Calculated properties

When the Si(CH₃)₂(NH₂)-NHSiH₃ + HF₂⁻ + NH₄⁺ reaction (aqueous, Si-N cleavage, SiCN cluster model) (3 more waters included explicitly, 1 mol dm⁻³ etchant with its components already associated, proceeds associatively) is calculated with LC-ωPBE-D3(BJ)/SMD//B3LYP-D4 (remark: this method missed its lab check; the change with temperature is unreliable; probably overstates the barrier, as another protonated group would leave first; ωB97M-V's Si-N barriers are far below those from measured etch rates), the lg(k/s⁻¹) per bond from Eyring theory at 80 °C and c(preassociated etchant) = 1 mol/L is 7.5.
We ran r2SCAN-D4/SMD//B3LYP-D4 on the reaction of HCl with Cd(OH)(H₂O)₂–SH (model compound for CdS) that cleaves the Cd–S linkage in aqueous solution (pathway with the new ligand coordinating to the metal first, 3 additional explicit waters, preformed etchant complex at 1 mol/L) (remark: this method missed its lab check; the change with temperature is unreliable; the metal has fewer neighbors than in many solids, so may react far more easily than its film; the metal may hold too few waters; ωB97M-V's barriers on metals are below measured ones) and found that its lg(k/s⁻¹) per bond from Eyring theory at 80 °C and c(preassociated etchant) = 1 mol/L is 4.2.
We ran ωB97M-V/C-PCM//B3LYP-D4 on the aqueous wet-etch step cleaving the Ti-N bond of Ti(OH)₃-NH₂ with HO₂⁻ as an intact O-O-bonded species, Ti(OH)₃-NH₂ representing the oxidised surface of Ti nitride (3 additional explicit water molecules, 1 M etchant, pathway in which the metal first binds the incoming group) (remark: this method missed its lab check; the change with temperature is unreliable; the metal has fewer neighbors than in many solids, so may react far more easily than its film; the metal may hold too few waters; ωB97M-V's barriers on metals are below measured ones) and found that its log10 k (Eyring, per bond, k in s⁻¹, 80 °C, 1 M etchant) is 9.0.
We ran LC-ωPBE-D3(BJ)/SMD//B3LYP-D4 on the attack of OH⁻ on SiF₃-OHf(OH)₃ (a cluster representing hafnium silicate) that breaks the Si–O bond in water (plus 3 explicit H2O, etchant conc. 1 M, proceeding associatively) (remark: this method missed its lab check; the change with temperature is unreliable; the metal has fewer neighbors than in many solids, so may react far more easily than its film; the metal may hold too few waters; forms with a further bridge, which can be much lower, were left out) and found that its log10 k (Eyring, per bond, k in s⁻¹, 80 °C, 1 M etchant) is 6.0.
We ran PBE0-D3(BJ)/SMD//B3LYP-D4 on the aqueous reaction of water with the SiO₂ model cluster Si(OH)₂F-OSi(OH)₃ that breaks the Si–O bond (model with 4 extra explicit waters, reacting associatively in pure water) (remark: this method missed its lab check; the change with temperature is unreliable) and found that its per-bond log10 TST rate (rate in s⁻¹) in water alone at T = 80 °C is 3.5 and its per-bond log10 TST rate (rate in s⁻¹) in water alone at T = 160 °C is 3.2.
We ran DLPNO-CCSD(T)/CBS//B3LYP-D4 plus ωB97M-V/SMD solvation on OH⁻-induced splitting of MoO₂(OH)-OMoO₂OH (MoO₃ model cluster) at its Mo–O bond under aqueous conditions (hydrolysis in 1 M etchant with 3 extra explicit solvent waters) (remark: this method missed its lab check; the change with temperature is unreliable; the metal has fewer neighbors than in many solids, so may react far more easily than its film; the metal may hold too few waters; ωB97M-V's barriers on metals are below measured ones; forms with a further bridge, which can be much lower, were left out) and found that its log10 k (Eyring, per bond, k in s⁻¹, 80 °C, 1 M etchant) is 5.9.
We ran r2SCAN-D4/SMD//B3LYP-D4 on the aqueous cleavage of the Ge-H bond of GeH2(GeH3)-H (a cluster model of germanium) by acid hydrolysis with H3O⁺ (3 additional explicit water molecules, 1 M etchant, direct pathway without adduct formation) (remark: this method missed its lab check; the change with temperature is unreliable; ωB97M-V's barriers for Ge and SiGe are far above those from measured etch rates) and found that its log10 k (Eyring, per bond, k in s⁻¹, 80 °C, 1 M etchant) is -8.2 and its log10 k (Eyring, per bond, k in s⁻¹, 160 °C, 1 M etchant) is -5.9.
When the aqueous cleavage of the In-O bond of In(OH)2(H2O)-OIn(OH)2(H2O) (a cluster model of In2O3) by Cl⁻ (3 further explicit waters, etchant at 1 mol/L, a path on which the metal first binds the new group) is calculated with r2SCAN-D4/SMD//B3LYP-D4 (remark: this method missed its lab check; the change with temperature is unreliable; the metal has fewer neighbors than in many solids, so may react far more easily than its film; the metal may hold too few waters; ωB97M-V's barriers on metals are below measured ones; forms with a further bridge, which can be much lower, were left out), the log10 k (Eyring, per bond, k in s⁻¹, 80 °C, 1 M etchant) is 7.1.
When the aqueous cleavage of the Si-C bond of SiF3-CH=CH2 (a cluster model of a low-k film, as made or after a plasma) by F⁻ (plus 3 explicit H2O, etchant conc. 1 M, proceeding associatively) is calculated with r2SCAN-D4/SMD//B3LYP-D4 (remark: this method missed its lab check; the change with temperature is unreliable), the log10 k (Eyring, per bond, k in s⁻¹, 80 °C, 1 M etchant) is -1.2.
When the aqueous cleavage of the Si-Si bond of Si(OH)3-SiH2CH3 (a cluster model of carbon-doped silicon) by F⁻ (plus 3 explicit H2O, etchant conc. 1 M, proceeding associatively) is calculated with PBE0-D3(BJ)/SMD//B3LYP-D4 (remark: this method missed its lab check; the change with temperature is unreliable), the log10 k (Eyring, per bond, k in s⁻¹, 80 °C, 1 M etchant) is -0.4.
When the aqueous reaction TiF₃-OSi(OH)₃ + HCl (Ti–O cleavage, Ti silicate cluster model) (pathway with the new ligand coordinating to the metal first, 3 additional explicit waters, preformed etchant complex at 1 mol/L) is calculated with PBE0-D3(BJ)/SMD//B3LYP-D4 (remark: this method missed its lab check; the change with temperature is unreliable; rough, as its top isn't a saddle; the metal has fewer neighbors than in many solids, so may react far more easily than its film; the metal may hold too few waters; ωB97M-V's barriers on metals are below measured ones; forms with a further bridge, which can be much lower, were left out), the lg(k/s⁻¹) per bond from Eyring theory at 80 °C and c(preassociated etchant) = 1 mol/L is 7.3.
When the aqueous cleavage of the Ge-O bond of Ge(GeH3)3-OH (a cluster model of germanium) by OH⁻ (plus 3 explicit H2O, etchant conc. 1 M, proceeding associatively) is calculated with r2SCAN-D4/SMD//B3LYP-D4 (remark: this method missed its lab check; the change with temperature is unreliable; rough, as its top isn't a saddle), the log10 k (Eyring, per bond, k in s⁻¹, 80 °C, 1 M etchant) is 5.9.